DFT results

B3LYP+SOC gives NaLiGeF6 (P312, trigonal) a computed bandgap of 9.00 eV.
r2SCAN+SOC predicts that Ca4YScSe6 (C2/m, monoclinic) has a computed bandgap of 0.00 eV.
evGW0@r2SCAN predicts that LaAuTe2 (Pnnm, orthorhombic) has a computed bandgap of 1.98 eV.
HLE17 predicts that ordered MgS0.5Te0.5 (R3m, rhombohedral) (+1.5% shear strain between [1-100] and [0001]) has a computed bandgap of 2.45 eV.
LMBJ gives YSbO4 (Cmmm) a computed bandgap of 3.17 eV.
DFT (r2SCAN) gives ordered Mg0.5Zn0.5O (R3m, rhombohedral) (-1.5% biaxial strain in the (0001) plane) a computed bandgap of 2.00 eV. Measurements on Mg0.5Zn0.5O (alloy) find a band gap of 4.5 eV (film).
hybrid DFT (HSE06) gives MgCu2GeSe3Te (Cm) a computed bandgap of 1.12 eV.
DFT-LDA gives Cu2Al3 (P-3m1, trigonal) (+2.4% shear strain between [11-20] and [0001]) a computed bandgap of 0.00 eV.